Simulation summary

MgPt3B (C2)
functional: r2SCAN
5d-projected electron count per Pt site in the occupied bands: 9.0
occupied Pt 5d band center relative to the Fermi level: -3.51 eV
2p-projected electron count per B site in the occupied bands: 2.7
occupied B 2p band center relative to the Fermi level: -5.09 eV

CuMo3S4 (P-1)
functional: r2SCAN
Cu-3d N(EF) per eV per Cu atom: 0.35
Mo-4d N(EF) per eV per Mo atom: 0.99
S-3p N(EF) per eV per S atom: 0.33

NiGa2O4 (P4122)
functional: HSE06
magnitude of the largest Ni magnetic moment within atomic spheres: 1.70 μ_B

Ag2Zn3Al3 (C2/m)
functional: r2SCAN
DOS at the Fermi level: 0.26 per eV per atom

gallium bismuthide (Cmcm)
functional: r²SCAN+rVV10
CIE L*: 94
redness (a*): 0.00
CIE b*: 1
metric chroma C*ab: 1

Mn-Rh-Pt compound MnRh12Pt3 (P4/mmm)
functional: r2SCAN
absolute value of the spin moment μS at the Mn site (SOC included): 3.69 μ_B
total spin moment M_spin with spin–orbit coupling (SOC): 1.79 μB per formula unit

Ca8Bi5I (I-4)
functional: r²SCAN+rVV10
formation energy per atom: -1.17 eV atom⁻¹

Pt2AuBi8 (C2/m)
functional: r²SCAN+rVV10
absorptive part of the interband relative permittivity at 3 eV: 12
absorptive part of the interband relative permittivity at 5 eV: 5.7

gold zinc indium antimonide (Au7ZnIn2Sb2) (I4/mmm)
functional: r2SCAN
Au-5d N(EF) per eV per Au atom: 0.11
Zn-3d N(EF) per eV per Zn atom: 0.003
In-5s N(EF) per eV per In atom: 0.072
In-5p N(EF) per eV per In atom: 0.49
Sb-5s N(EF) per eV per Sb atom: 0.040
Sb-5p N(EF) per eV per Sb atom: 0.59

Y-Zr compound YZr5 (Cm)
functional: r2SCAN
DOS at the Fermi level: 0.67 per eV per atom

La-Cu-Zn compound LaCu2Zn2 (I4/mmm)
functional: r2SCAN
average QTAIM charge of La: 1.50 e
average QTAIM charge of Cu: -0.62 e
average QTAIM charge of Zn: -0.13 e

K2Ti(O2)F4·H2O (P21/c)
functional: r²SCAN with spin–orbit coupling
r2SCAN+SOC band gap: 3.04 eV